| Formula | Case | Functional | Remark | Quadrupole coupling C_Q of ¹⁷O [MHz] | Field-gradient asymmetry η |
|---|---|---|---|---|---|
| a-InGaZnO4 (low density, 5.24 g/cc) | O atom (bonded to 1 In, 1 Ga and 2 Zn; 3.19 Å from the defect) at an O vacancy (charge +2; the missing O was bonded to 1 In, 1 Ga and 1 Zn; nearest metals In at 2.5 Å, Zn at 2.7 Å, Ga at 2.8 Å, Zn at 3.0 Å and In at 3.1 Å) | r²SCAN | such values missed their lab check; a learned potential made the glass; the sign means little, as η is near 1 | 1.62 | 0.91 |